Calculated properties

[AM05] antiperovskite Sr3SnO [Pm-3m], +1.6% uniaxial strain along [001]: E_strained − E_unstrained = 1.647 meV/atom, uniaxial normal stress (compression negative) = 1.253 GPa
[PBEsol] Ta₄WN₅ [No. 187]: lowest q = 0 optical phonon frequency ν_opt (minus sign if imaginary) = 82.34 cm^-1
[r2SCAN] Ga2NSb [Cm]: density = 5.730 g/cm3, mean nearest-neighbour distance = 2.136 angstrom, lattice parameter along the a axis = 10.93 angstrom, unit-cell edge length b = 3.198 angstrom, c = 9.209 angstrom, β (conventional cell) = 97.77 °
[r2SCAN] YNbN₂ [No. 194], +4.5% biaxial strain parallel to (0001): lattice parameter along the a axis = 3.332 angstrom, c = 10.84 angstrom, density = 6.684 g/cm3, mean nearest-neighbour distance = 2.337 angstrom, minimum first-shell distance around Nb = 2.320 angstrom, longest Nb–neighbour distance in the first coordination sphere = 2.320 angstrom